Computed values

Compound & Case & Functional & Remark & Result \\
\hline
amorphous SiO$_2$ surface bearing 4.1 OH groups per nm² & reaction O-[C5H13O2Si]* + HfCp(NMe2)3 → O-Hf(C5H5)(NMe2)2* + [C5H13O2Si]NMe2 (HfCp(NMe2)3 = (cyclopentadienyl)tris(dimethylamido)hafnium) at a full inhibitor layer of trimethoxy(propyl)silane (bound by Si(nPr)(OMe)3 + H* → SiC5H13O2* + CH4O; 2.8 per nm²), less one molecule per cell,, 1.45 nm² surface unit cell & r2SCAN+rVV10 & an unconfirmed saddle; one patch of a glass that a learned potential made; the slab has a lower form & q$_{Bader}$ of the reacting O atom at the transition state -1.58 e; q$_{Bader}$ of the reacting Si atom at the transition state 3.18 e; q$_{Bader}$ of the reacting Hf atom at the transition state 2.42 e; q$_{Bader}$ of the reacting N atom at the transition state -1.52 e \\
clean (0001) facet of α-Al$_2$O$_3$ & ligand transfer O* + NbCl5 → O-NbCl4* + Cl*, which hands Cl to a top Al atom (originally bonded to 3 O), surface unit cell of 1.37 nm² & r2SCAN+rVV10 & - & q$_{Bader}$(O, reacting atom) at the TS -1.59 e; q$_{Bader}$(Al, reacting atom) at the TS 2.56 e; q$_{Bader}$(Nb, reacting atom) at the TS 2.55 e; q$_{Bader}$(Cl, reacting atom) at the TS -0.76 e \\
amorphous HfO$_2$ surface bearing 6.7 OH groups per nm² & reaction [C2H5O]* + Hf(NMe2)4 → NMe2* + [C2H5O]Hf(NMe2)3 (Hf(NMe2)4 = tetrakis(dimethylamido)hafnium) at a full inhibitor layer of ethanol (bound by EtOH + OH* → C2H5O* + H2O; 5.9 per nm²), less one molecule per cell,, 1.19 nm² surface unit cell & r2SCAN+rVV10 & an unconfirmed saddle; one patch of a glass that a learned potential made & q$_{Bader}$ of the reacting O atom at the transition state -1.25 e; q$_{Bader}$ of the reacting N atom at the transition state -1.28 e \\
amorphous Ta$_2$O$_5$ surface bearing 4.7 OH groups per nm² & reaction O-H* + Ru(tmm)(CO)3 → O-Ru(CO)3(tmm·H)* (Ru(tmm)(CO)3 = tricarbonyl(trimethylenemethane)ruthenium) at a full inhibitor layer of trimethoxy(propyl)silane (bound by Si(nPr)(OMe)3 + H* → SiC5H13O2* + CH4O; 1.6 per nm²), 1.27 nm² surface unit cell & r2SCAN+rVV10 & an unconfirmed saddle; one patch of a glass that a learned potential made; the slab has a lower form & q$_{Bader}$ of the reacting O atom at the transition state -1.22 e; q$_{Bader}$ of the reacting H atom at the transition state 0.63 e; q$_{Bader}$ of the reacting Ru atom at the transition state 1.01 e; q$_{Bader}$ of the reacting C atom at the transition state -0.12 e \\
NH$_2$/NH-terminated amorphous Si$_3$N$_4$ (4.3 NH$_2$/nm², 4.3 NH/nm²) & reaction [C4H10O3Si]H* + MoO2Cl2 → [C4H10O3Si]MoO2Cl* + HCl at a full inhibitor layer of butyltrihydroxysilane (bound by Si(nBu)(OH)3 + NH2* → SiC4H11O3* + NH3; 3.4 per nm²), 1.16 nm² surface unit cell & r2SCAN+rVV10 & an unconfirmed saddle; one patch of a glass that a learned potential made; the slab has a lower form & q$_{Bader}$ of the reacting O atom at the transition state -1.40 e; q$_{Bader}$ of the reacting H atom at the transition state 0.48 e; q$_{Bader}$ of the reacting Mo atom at the transition state 2.55 e; q$_{Bader}$ of the reacting Cl atom at the transition state -0.51 e \\
OH-covered Cu$_2$O(100) (5.6 bridging OH per nm²), a model for native Cu oxide & reaction O-H* + Ru(tmm)(CO)3 → O-Ru(CO)3(tmm·H)* (Ru(tmm)(CO)3 = tricarbonyl(trimethylenemethane)ruthenium) at a full inhibitor layer of bis(dimethylamino)dimethylsilane (bound by SiMe2(NMe2)2 + H* → SiC4H12N* + C2H7N; 1.4 per nm²), less one molecule per cell,, 1.43 nm² surface unit cell & r2SCAN+rVV10 & - & q$_{Bader}$ of the reacting O atom at the transition state -1.13 e; q$_{Bader}$ of the reacting H atom at the transition state 0.43 e; q$_{Bader}$ of the reacting Ru atom at the transition state 1.03 e; q$_{Bader}$ of the reacting C atom at the transition state -0.21 e \\
disordered RuO2 layer on Ru(0001), with 3.8 OH per nm² (a model of ruthenium's native oxide) & reaction O-[C3H9Si]* + MoCl5 → O-MoCl4* + [C3H9Si]Cl at a full inhibitor layer of (dimethylamino)trimethylsilane (bound by SiMe3(NMe2) + H* → SiC3H9* + C2H7N; 2.5 per nm²), less one molecule per cell,, 1.57 nm² cell & r2SCAN+rVV10 & a surface atom is drawn up, over an unknown barrier; an unconfirmed saddle; one patch of a glass that a learned potential made; other bonds change too & q$_{Bader}$ of the reacting O atom at the transition state -1.00 e; q$_{Bader}$ of the reacting Si atom at the transition state 2.88 e; q$_{Bader}$ of the reacting Mo atom at the transition state 2.06 e; q$_{Bader}$ of the reacting Cl atom at the transition state -0.63 e \\
bare Mo(110) & reaction MoO2Cl2 → MoOCl2* + O* at a full inhibitor layer of butylamine (bound by BuNH2 → C4H10N* + ½ H2; 5.9 per nm²), less one molecule per cell,, 1.54 nm² cell & r2SCAN+rVV10 & - & q$_{Bader}$ of the reacting O atom at the transition state -1.11 e \\